LAK with a full core hole on r2SCAN geometries predicts that an O atom (neighbours Zn at 1.91 Å (which has 4 O), Zn at 1.99 Å (5 O), In at 2.13 Å (5 O), Zn at 2.35 Å (5 O)) in amorphous In-Ga-Zn oxide (In:Ga:Zn = 5:1:3) (defect-free, quenched sample 2, 1 eV broadening, energy scale calibrated to ZnO's measured peak) (remark: such values missed their lab check; a learned potential made the glass) has an O K-edge absorption threshold (taken at a cross-section of 0.25 Mb) of 531.37 eV, an absorption-weighted mean photon energy ⟨E⟩ at the O K edge from 528 to 548 eV of 538.24 eV and a photon energy at the only peak of the oxygen K-edge X-ray absorption spectrum of 534.3 eV.
r²SCAN gives an In atom (bonded to 5 O at 2.06 to 2.31 Å) in a-InGaZnO4 cooled at a rate of 270 × 10¹² K/s (sample 7, generated by quenching, no defect introduced) (remark: such values missed their lab check, which had only other elements; a learned potential made the glass) a ¹¹⁵In NMR quadrupolar coupling parameter C_Q of -211 MHz and an EFG asymmetry parameter η of 0.61.
HSE06 gives P42/nmc tetragonal Hf0.5Zr0.5O2:(Al,F), Al on 12.5% of cation sites, F on 6.25% of anion sites (no applied stress, one SQS realization with cell contents Hf14Zr14Al4O60F4) (remark: not checked against measurements; the tetragonal cell is distorted, and is tetragonal only on average) a min(a_pc, b_pc, c_pc) of 5.004 Å, an intermediate pseudocubic lattice constant of 5.066 Å and a longest pseudocubic axis of 5.278 Å.
CCSD(T)//ωB97X-D3(BJ) predicts that the electron-attachment-induced cleavage of vapor-phase ZrH4 into neutral ZrH3 and the atomic hydrogen anion (remark: not checked against measurements) has a thermochemical threshold at 0 K of 2.36 eV.
RPBE//rev-vdW-DF2 predicts that SiBr2Cl2_ads → SiBrCl2_ads + Br_ads on silicon-terminated tetragonal WSi2(112) (remark: the reactant is unbound in this method, so this means little) has an activation barrier relative to the adsorbed reactant of 0.58 eV.
PBEsol ΔSCF on r2SCAN+rVV10 geometries predicts that a C atom (in C7H19HfN2O; bonded to 3 H and N; 3.9 Å above the adsorbate-free surface's top heavy atom) of the adsorbed product of the step O-Hf(NEtMe)3* + MeOH → O-Hf(NEtMe)2(OMe)* + HNEtMe (earlier: Hf(NEtMe)4 binds at O-H and loses NEtMe as HNEtMe) on silanol-terminated SiO2 (α-cristobalite, (101) face) with 4.9 single ≡Si–OH sites per nm² (θ = 0.61 nm⁻²) (remark: not checked against measurements; the product may have lower forms) has a XPS chemical shift of C 1s referenced to C bonded to 3 H and one N in TEMAHf vapor of -0.16 eV.
LDA on PBEsol geometries gives randomly distributed Si_Ni substitutional defects in NiSi (Pnma) (12.0 defects per 100 lattice sites, i.e. 24% of the Ni sublattice) (remark: many defects may have changed form on relaxing; a cell changed shape, which a film might not allow) an electronic density of states at the Fermi energy, N(E_F) of 0.35 states/(eV atom).
RPBE//rev-vdW-DF2 predicts that the reaction Rh(acac)3* + H* → Rh(acac)2* + Hacac* on Rh(111) precovered with 7.6 H per nm² (1.57 nm² cell, Hacac: acetylacetone (enol), acac: acetylacetonate) (remark: the barrier may be too high, as the path starts above the reactants' lowest state; DFT didn't follow the whole path; the clean surface's cell may differ in width; the clean surface's value is doubtful) has a change in transition-state energy from the clean surface, with both energies relative to the gas of 0.50 eV.
B2GP-PLYP-D3(BJ)//ωB97X-D3(BJ) gives the TiF4⁻ + AsH3 channel of dissociative attachment to TiF4(AsH3) in the gas phase (remark: not checked against measurements) a thermochemical threshold at 0 K of -1.43 eV.
one-shot HSE06 on r2SCAN+rVV10 orbitals and geometries predicts that a free-standing (001) film of 4 cation layers cut from polar orthorhombic (Pca21) HfO2 (polar axis c, with 2 × (O replaced by 2 F) on each face per 26 Å² cell, faces named by its polarization as cut) (remark: not checked against measurements) has a bulk energy of the parent phase with respect to monoclinic P21/c bulk of 71.9 meV per cation.
r2SCAN+rVV10 gives the reaction N-H* + MoO2Cl2 → N-MoO2Cl* + HCl at a full inhibitor layer of CF3COOH (bound by CF3COOH + NH2* → C2O2F3* + NH3; 3.4 per nm²), less one molecule per cell, on amorphous Si3N4 with 4.3 NH2 and 4.3 NH per nm² (1.16 nm² cell) (remark: one patch of a glass that a learned potential made; the slab has a lower form) a reacting Mo-N distance at the transition state of 2.03 Å, a reacting N-H distance at the transition state of 1.52 Å, a reacting Mo-Cl distance at the transition state of 3.46 Å and a reacting H-Cl distance at the transition state of 1.41 Å.
TASK on r2SCAN geometries predicts that crystalline germanium (Fd-3m) with 2.0×10²⁰ cm⁻³ of indium impurities occupying 0.463% of the lattice sites (neutral dopants in a periodic supercell, undoped r2SCAN lattice parameters, without SOC, CBM taken at L) (remark: not checked against measurements) has a distance of E_F below the VB edge of 0.163 eV and an E_CBM − E_F of 0.921 eV.